DFT results

PtIr2O6 (Pnma)
functional: r2SCAN
remark: the magnetic order is undecided
net spin moment: 0.0 μ_B/atom

WYBa3As5 (P-1)
functional: HSE06
net spin moment: 0.0 μ_B/atom

PdTe4 (Pmna)
functional: r²SCAN+rVV10
net spin moment: 0.0 μ_B/atom

Bi2UO6 (P-3m1)
functional: r²SCAN+U
net spin moment: 0.0 μ_B/atom

Mo3B (Pnma)
functional: r2SCAN
net spin moment: 0.0 μ_B/atom

ordered Cd0.5Zn0.5Te (I-42d)
functional: r²SCAN+rVV10
net spin moment: 0.0 μ_B/atom

V2SiO6 (P21)
functional: r²SCAN+U
remark: the magnetic order is undecided
net spin moment: 0.2 μ_B/atom

CuAl3O6 (Pna21)
functional: r2SCAN
net spin moment: 0.0 μ_B/atom